| Formula | Case | Method | Remark | Result |
|---|---|---|---|---|
| amorphous gallium-zinc oxide (2:1 Ga:Zn) | O atom (bonded to 2 Ga and 1 Zn at 1.83 to 1.96 Å), defect-free, quenched sample 6 | r2SCAN with semicore states | such values missed their lab check; a learned potential made the glass | nuclear quadrupole coupling constant C_Q of ¹⁷O 5.28 MHz |
| a-InGaZnO (In:Ga:Zn = 3:2:1) | O atom (bonded to 1 Ga and 2 Zn; 3.73 Å from the defect) at interstitial H (charge +1; as a hydroxyl; nearest metals Ga at 2.5 Å, In at 2.6 Å, Ga at 2.6 Å, In at 2.7 Å and In at 2.8 Å) | LAK on r2SCAN geometries | such values missed their lab check; a learned potential made the glass | nuclear quadrupole coupling constant C_Q of ¹⁷O 5.02 MHz |
| amorphous gallium-zinc oxide (5:1 Ga:Zn) | O atom (bonded to 3 Ga; 3.36 Å from the defect) at an O vacancy (charge +2; the missing O was bonded to 3 Ga; nearest metals Ga at 1.8 Å, Ga at 1.9 Å, Ga at 2.6 Å, Ga at 3.2 Å and Ga at 3.3 Å) | LAK on r2SCAN geometries | such values missed their lab check; a learned potential made the glass; includes a lasting rearrangement of the glass | nuclear quadrupole coupling constant C_Q of ¹⁷O 4.91 MHz |
| a-InGaZnO (In:Ga:Zn = 2:3:1) | O atom (bonded to 2 Ga; to 1 In and 2 Ga without the defect; 1.41 Å from the defect) at interstitial H (charge -1; as a hydroxyl; nearest metals Ga at 2.4 Å, Ga at 2.5 Å, In at 2.6 Å, Ga at 2.8 Å and In at 3.2 Å) | LAK on r2SCAN geometries | such values missed their lab check; a learned potential made the glass; the structure isn't a minimum in HSE06; metals trap two of the electrons, and in HSE06 such forms are almost never as stable as charge +1 | nuclear quadrupole coupling constant C_Q of ¹⁷O -3.69 MHz |
| a-InGaZnO4 (cooling rate 3 K/ps) | O atom (bonded to 1 Ga and 3 Zn; 2.79 Å from the defect) at an O vacancy with one H 2.2 Å away (charge -1; as H on metal; the missing O was bonded to 2 Ga and 1 Zn; the metals nearest to the vacant site are Ga at 1.6 Å, Ga at 1.6 Å, Zn at 2.1 Å, Ga at 3.2 Å and Zn at 3.4 Å) | LAK on r2SCAN geometries | such values missed their lab check; a learned potential made the glass; metals trap two of the electrons, and in HSE06 such forms are almost never as stable as charge +1 | nuclear quadrupole coupling constant C_Q of ¹⁷O 2.14 MHz |
| amorphous In-Ga oxide (In:Ga = 2:1) | O atom (bonded to 3 In at 2.00 to 2.13 Å), defect-free, quenched sample 7 | r2SCAN with semicore states | such values missed their lab check; a learned potential made the glass | nuclear quadrupole coupling constant C_Q of ¹⁷O 4.73 MHz |
| amorphous In-Ga-Zn oxide (In:Ga:Zn = 2:1:2) | O atom (bonded to 3 In and 1 Zn; 2.62 Å from the defect) at an O vacancy holding one H (charge -1; as H on metal; the missing O was bonded to 3 In and 1 Zn; nearest metals In at 1.8 Å, In at 2.2 Å, Zn at 2.2 Å, In at 2.3 Å and Zn at 3.7 Å) | HSE06 on r2SCAN geometries | such values missed their lab check; a learned potential made the glass; it may ionize in a larger cell; metals trap two of the electrons, and in HSE06 such forms are almost never as stable as charge +1 | nuclear quadrupole coupling constant C_Q of ¹⁷O -2.14 MHz |
| amorphous In-Ga-Zn oxide (In:Ga:Zn = 3:1:1) | O atom (bonded to 2 In and 1 Zn; 2.40 Å from the defect) at an O vacancy holding one H (charge -1; as H on metal; the missing O was bonded to 2 In and 2 Zn; nearest metals Zn at 1.7 Å, In at 1.9 Å, Zn at 2.2 Å, In at 2.4 Å and Zn at 3.3 Å) | LAK on r2SCAN geometries | such values missed their lab check; a learned potential made the glass; it may ionize in a larger cell; metals trap two of the electrons, and in HSE06 such forms are almost never as stable as charge +1 | nuclear quadrupole coupling constant C_Q of ¹⁷O 4.82 MHz |
| amorphous indium-zinc oxide (1:5 In:Zn) | O atom (bonded to 4 Zn; 2.47 Å from the defect) at an O vacancy with one H 2.2 Å away (charge -1; as H on metal; the missing O was bonded to 4 Zn; the metals nearest to the vacant site are Zn at 1.6 Å, Zn at 1.6 Å, Zn at 1.9 Å, Zn at 2.3 Å and Zn at 3.4 Å) | r2SCAN meta-GGA | such values missed their lab check; a learned potential made the glass; it may ionize in a larger cell; metals trap two of the electrons, and in HSE06 such forms are almost never as stable as charge +1 | nuclear quadrupole coupling constant C_Q of ¹⁷O 1.78 MHz; η_Q 0.66 |
| amorphous In-Ga-Zn oxide (In:Ga:Zn = 2:1:3) | O atom (bonded to 3 In and 1 Zn at 1.96 to 2.37 Å), defect-free, quenched sample 6 | r2SCAN with semicore states | such values missed their lab check; a learned potential made the glass | nuclear quadrupole coupling constant C_Q of ¹⁷O 2.70 MHz |
| a-InGaZnO (In:Ga:Zn = 10:1:1) | O atom (bonded to 4 In; 3.32 Å from the defect) at interstitial H (charge +1; as a hydroxyl; nearest metals Zn at 2.5 Å, In at 2.8 Å, In at 2.9 Å, In at 3.0 Å and In at 3.0 Å) | LAK on r2SCAN geometries | such values missed their lab check; a learned potential made the glass; the structure isn't a minimum in HSE06; includes a lasting rearrangement of the glass | nuclear quadrupole coupling constant C_Q of ¹⁷O 1.34 MHz |
| amorphous In-Zn oxide (In:Zn = 5:1) | O atom (bonded to 4 In at 2.10 to 2.26 Å), defect-free, quenched sample 4 | LAK on r2SCAN geometries | such values missed their lab check; a learned potential made the glass | nuclear quadrupole coupling constant C_Q of ¹⁷O 1.23 MHz |
| amorphous In2O3 | O atom (bonded to 4 In; 3.92 Å from the defect) at an O vacancy holding one H (charge -1; as H on metal; the missing O was bonded to 4 In; nearest metals In at 1.9 Å, In at 2.2 Å, In at 2.4 Å, In at 2.4 Å and In at 3.4 Å) | HSE06 on r2SCAN geometries | such values missed their lab check; a learned potential made the glass; it may ionize in a larger cell; metals trap two of the electrons, and in HSE06 such forms are almost never as stable as charge +1; includes a lasting rearrangement of the glass; the sign means little, as η is near 1 | nuclear quadrupole coupling constant C_Q of ¹⁷O 2.89 MHz |
| amorphous In-Ga-Zn oxide (In:Ga:Zn = 1:3:6) | O atom (bonded to 1 In, 1 Ga and 1 Zn; 3.53 Å from the defect) at an O vacancy holding one H (charge +1; as H on metal; the missing O was bonded to 3 In and 1 Zn; nearest metals In at 2.2 Å, In at 2.5 Å, Zn at 2.5 Å, In at 2.5 Å and In at 3.0 Å) | r2SCAN meta-GGA | such values missed their lab check; a learned potential made the glass | nuclear quadrupole coupling constant C_Q of ¹⁷O 4.92 MHz; η_Q 0.76 |
| amorphous indium-gallium oxide (1:5 In:Ga) | O atom (bonded to 2 In and 1 Ga at 1.82 to 2.08 Å), defect-free, quenched sample 5 | LAK on r2SCAN geometries | such values missed their lab check; a learned potential made the glass | nuclear quadrupole coupling constant C_Q of ¹⁷O 4.50 MHz |
| a-InGaZnO (In:Ga:Zn = 5:1:3) | O atom (bonded to 3 In and 1 Zn; to 3 In without the defect; 2.98 Å from the defect) at an O vacancy holding one H (charge -1; as H on metal; the missing O was bonded to 2 In and 2 Zn; nearest metals In at 1.6 Å, In at 2.0 Å, Zn at 2.1 Å, Zn at 3.2 Å and Zn at 3.5 Å) | HSE06 on r2SCAN geometries | such values missed their lab check; a learned potential made the glass; metals trap two of the electrons, and in HSE06 such forms are almost never as stable as charge +1 | nuclear quadrupole coupling constant C_Q of ¹⁷O 3.56 MHz |
| amorphous indium-zinc oxide (2:1 In:Zn) | O atom (bonded to 3 In and 1 Zn at 1.97 to 2.37 Å), defect-free, quenched sample 7 | r2SCAN with semicore states | such values missed their lab check; a learned potential made the glass | nuclear quadrupole coupling constant C_Q of ¹⁷O -3.65 MHz |
| amorphous gallium-zinc oxide (1:2 Ga:Zn) | O atom (bonded to 2 Ga and 1 Zn at 1.82 to 2.02 Å), defect-free, quenched sample 7 | LAK on r2SCAN geometries | such values missed their lab check; a learned potential made the glass | nuclear quadrupole coupling constant C_Q of ¹⁷O 4.97 MHz |
| amorphous indium-gallium oxide (3:1 In:Ga) | O atom (bonded to 1 In and 2 Ga at 1.84 to 2.17 Å), defect-free, quenched sample 7 | r2SCAN with semicore states | such values missed their lab check; a learned potential made the glass | nuclear quadrupole coupling constant C_Q of ¹⁷O 5.79 MHz |
| a-InGaZnO (In:Ga:Zn = 1:2:1) | O atom (bonded to 1 In and 2 Zn; 2.71 Å from the defect) at interstitial H (charge -1; as a hydroxyl; nearest metals Ga at 2.5 Å, In at 2.7 Å, In at 3.0 Å, Ga at 3.1 Å and Zn at 3.1 Å) | LAK on r2SCAN geometries | such values missed their lab check; a learned potential made the glass; it may ionize in a larger cell; metals trap two of the electrons, and in HSE06 such forms are almost never as stable as charge +1 | nuclear quadrupole coupling constant C_Q of ¹⁷O 4.98 MHz |
| a-InGaZnO (In:Ga:Zn = 1:4:1) | O atom (bonded to 3 Ga; 3.32 Å from the defect) at an O vacancy holding two H (charge +2; as one H on metal and a hydroxyl; the missing O was bonded to 3 Ga and 1 Zn; nearest metals Ga at 1.8 Å, Ga at 2.0 Å, Ga at 2.4 Å, Zn at 2.7 Å and Ga at 3.5 Å) | r2SCAN meta-GGA | such values missed their lab check; a learned potential made the glass | nuclear quadrupole coupling constant C_Q of ¹⁷O 5.96 MHz; η_Q 0.36 |
| amorphous Ga2O3 | O atom (bonded to 4 Ga at 1.93 to 2.20 Å), defect-free, quenched sample 8 | r2SCAN with semicore states | such values missed their lab check; a learned potential made the glass | nuclear quadrupole coupling constant C_Q of ¹⁷O -2.23 MHz |
| a-InGaZnO (In:Ga:Zn = 1:1:4) | O atom (bonded to 1 Ga and 3 Zn; 2.92 Å from the defect) at an O vacancy with one H 3.4 Å away (charge -1; as H on metal; the missing O was bonded to 1 Ga and 2 Zn; the metals nearest to the vacant site are Zn at 1.6 Å, Zn at 1.7 Å, Zn at 2.1 Å, Zn at 2.2 Å and Zn at 3.3 Å) | HSE06 on r2SCAN geometries | such values missed their lab check; a learned potential made the glass; it may ionize in a larger cell; metals trap two of the electrons, and in HSE06 such forms are almost never as stable as charge +1; includes a lasting rearrangement of the glass | nuclear quadrupole coupling constant C_Q of ¹⁷O -2.68 MHz |
| amorphous indium-gallium oxide (1:1 In:Ga) | O atom (bonded to 3 In and 1 Ga at 1.85 to 2.34 Å), defect-free, quenched sample 7 | LAK on r2SCAN geometries | such values missed their lab check; a learned potential made the glass | nuclear quadrupole coupling constant C_Q of ¹⁷O -2.47 MHz |
| amorphous indium-gallium oxide (1:2 In:Ga) | O atom (bonded to 3 Ga; 3.91 Å from the defect) at interstitial H (charge -1; as a hydroxyl; nearest metals Ga at 2.4 Å, In at 2.7 Å, Ga at 2.8 Å, Ga at 3.1 Å and Ga at 3.2 Å) | r2SCAN meta-GGA | such values missed their lab check; a learned potential made the glass; metals trap two of the electrons, and in HSE06 such forms are almost never as stable as charge +1; includes a lasting rearrangement of the glass | nuclear quadrupole coupling constant C_Q of ¹⁷O 6.61 MHz; η_Q 0.17 |
| amorphous In-Ga-Zn oxide (In:Ga:Zn = 3:1:2) | O atom (bonded to 1 Ga and 3 Zn; 3.87 Å from the defect) at an O vacancy (charge +2; the missing O was bonded to 3 In; nearest metals In at 2.5 Å, In at 2.6 Å, In at 3.0 Å, Zn at 3.2 Å and Zn at 3.4 Å) | LAK on r2SCAN geometries | such values missed their lab check; a learned potential made the glass; the sign means little, as η is near 1 | nuclear quadrupole coupling constant C_Q of ¹⁷O -2.91 MHz |
| amorphous Ga-Zn oxide (Ga:Zn = 1:1) | O atom (bonded to 1 Ga and 2 Zn; 1.83 Å from the defect) at interstitial H (charge +1; as a hydroxyl; nearest metals Ga at 2.4 Å, Zn at 2.5 Å, Ga at 2.6 Å, Zn at 3.1 Å and Zn at 3.1 Å) | r2SCAN meta-GGA | such values missed their lab check; a learned potential made the glass; includes a lasting rearrangement of the glass; the sign means little, as η is near 1 | nuclear quadrupole coupling constant C_Q of ¹⁷O -3.81 MHz; η_Q 0.94 |
| amorphous gallium-zinc oxide (1:5 Ga:Zn) | O atom (bonded to 1 Ga and 3 Zn; 3.53 Å from the defect) at an O vacancy (charge +2; the missing O was bonded to 1 Ga and 2 Zn; nearest metals Ga at 2.4 Å, Zn at 2.7 Å, Zn at 2.7 Å, Zn at 2.7 Å and Zn at 2.8 Å) | HSE06 on r2SCAN geometries | such values missed their lab check; a learned potential made the glass | nuclear quadrupole coupling constant C_Q of ¹⁷O 4.43 MHz |